{"compound": "B2PSb", "space_group": "P-4m2", "system": "under 2 GPa pressure", "method": "PBEsol0", "calculated energy gap [eV]": 1.92}